First-principles data

one-shot HSE06 on r²SCAN+rVV10 orbitals and geometries predicts that a T-phase (P42/nmc) ZrO2 (101) film with 6 layers of metal ions and vacuum on both sides (hkl referred to a 3.6×3.6×5.2 Å cell, p(1×2) surface cell, clean surfaces, 2 La substituting Zr and 1 O vacancy per 91 Å², dopants at the film centre) (remark: not checked against measurements; the doped film is only metastable) has a solution energy E_sol of La from hexagonal La2O3, with release of monoclinic ZrO2 of 0.223 eV per La.

one-shot HSE06 on r²SCAN+rVV10 orbitals and geometries gives a free-standing (-111) slab of monoclinic (P21/c) Hf0.5Zr0.5O2 with 6 cation layers (Hf and Zr in alternate planes, with 2 H2O taken up on each face, doped with 2 La for Hf and 1 O vacancy per 44 Å² cell, dopants in the middle layers) (remark: not checked against measurements) a solution energy E_sol of La from hexagonal La2O3, with release of monoclinic HfO2 of 0.970 eV per La.